Computed values

We ran rev-vdW-DF2 on CH3NC(CH3)NCH(ads) on Ni(111) and found that its closest C(ads)–Ni(surf) contact is 1.86 Å, its closest N(ads)–Ni(surf) contact is 1.95 Å, its longest C-N bond length in the adsorbate is 1.45 Å and its carbon–carbon bond length in the adsorbate is 1.49 Å.